DFT results

Q: What does r²SCAN+rVV10 give for Li2 Sn1 Te2 (Pnma)?
A: The net magnetization is 0.0 μB per atom.

Q: What does r²SCAN+rVV10 give for stibioclaudetite (SbAsO3) (P2_1/c)?
A: The net magnetization is 0.0 μB per atom.

Q: What does PBEsol give for B4 Si1 Ta3 (Pmmm)?
A: The net magnetization is 0.0 μB per atom.

Q: What does r2SCAN give for Ca4 Na6 O26 S6 (P3)?
A: The net magnetization is 0.0 μB per atom.

Task: estimate the r2SCAN result for Hg4 N7 Ti8 (P-3m1).
Answer: net magnetization 0.0 μB per atom

Task: estimate the HSEsol result for In32 S32 Sn7 Te1 (P1).
Answer: net magnetization 0.0 μB per atom

Q: What does r2SCAN give for Pd9 S16 Se8 Ti12 (R-3m)?
A: The net magnetization is 0.0 μB per atom.

Q: What does r²SCAN+D4 give for Cl4 S1 Sc4 Se3 (Pm)?
A: The net magnetization is 0.0 μB per atom.

Task: estimate the r²SCAN+rVV10 result for C6 Rb5 (C222_1).
Answer: net magnetization 0.0 μB per atom

Q: What does r2SCAN give for KZr14S12 (Cmmm)?
A: The net magnetization is 0.0 μB per atom.

Task: estimate the r2SCAN result for Ir4 Mn5 Pd1 Rh1 (I4mm).
Answer: net magnetization 0.0 μB per atom

Task: estimate the r²SCAN+rVV10 result for ordered Sn0.125Ge0.5Si0.375 (I-42m).
Answer: net magnetization 0.0 μB per atom

Task: estimate the vdW-DF-cx result for Li1 Si1 Sm1 (Pnma) (remark: 4f moments left out).
Answer: net magnetization 0.0 μB per atom

Task: estimate the r²SCAN+rVV10 result for C2 Fe1 N2 S2 (C2/m).
Answer: net magnetization 0.0 μB per atom

Task: estimate the r²SCAN+rVV10 result for Bi2 O8 Sc1 Y1 (C2/c).
Answer: net magnetization 0.0 μB per atom

Task: estimate the r²SCAN+rVV10 result for Gd1 Ge15 I1 Te31 (P1) (remark: the magnetic order is undecided).
Answer: net magnetization 0.1 μB per atom

Task: estimate the r²SCAN+rVV10 result for In1 Li1 Mg2 O4 (I4/mmm).
Answer: net magnetization 0.0 μB per atom

Q: What does r2SCAN give for Cu1 Na3 Nb2 O12 Sb2 (P-1)?
A: The net magnetization is 0.0 μB per atom.

Q: What does r2SCAN give for As8 Ga6 Mg3 (P3m1)?
A: The net magnetization is 0.0 μB per atom.

Q: What does r²SCAN+rVV10 give for antifluorite Be2C?
A: The net magnetization is 0.0 μB per atom.

Q: What does r2SCAN give for Ce1 N4 Zr2 (C2/m)?
A: The net magnetization is 0.0 μB per atom.

Q: What does r2SCAN give for C1 N4 Nb4 (I4/m)?
A: The net magnetization is 0.0 μB per atom.

Q: What does BEEF-vdW give for Hg1 Pt4 Sn7 (P-43m)?
A: The net magnetization is 0.0 μB per atom.

Task: estimate the r2SCAN result for Ca3 F2 Nb4 O12 (C2/c).
Answer: net magnetization 0.0 μB per atom